La4YTe7 (C2/m, #12), (001) slab by r²SCAN (remark: on the second side of (001), O next to La, H to La and Te) -> barrier to splitting adsorbed H2O in r2SCAN 0.89 eV, transition-state energy for splitting H2O in r2SCAN -0.087 eV
MnPt4 (I4/m), (121) surface by r²SCAN (remark: on (121), O next to Mn, H to Pt) -> barrier to splitting adsorbed H2O in r2SCAN 0.83 eV, barrier to splitting gaseous H2O in r2SCAN 0.14 eV, energy of H2O's fragments side by side in r2SCAN -0.21 eV, transition-state energy for splitting H2O in r2SCAN 0.141 eV
MoSi2-type HfPd2, (001) slab by r²SCAN (remark: on (001), O next to Hf, H to Hf and Pd) -> barrier to splitting adsorbed H2O in r2SCAN 0.53 eV, barrier to splitting gaseous H2O in r2SCAN 0.05 eV, energy of H2O's fragments side by side in r2SCAN -1.53 eV, transition-state energy for splitting H2O in r2SCAN 0.052 eV
HfGe2 (Cmcm), (001) surface by r²SCAN (remark: on (001), O next to Hf, H to Ge and Hf) -> barrier to splitting adsorbed H2O in r2SCAN 0.60 eV, transition-state energy for splitting H2O in r2SCAN -0.45 eV, energy of H2O's fragments side by side in r2SCAN -1.26 eV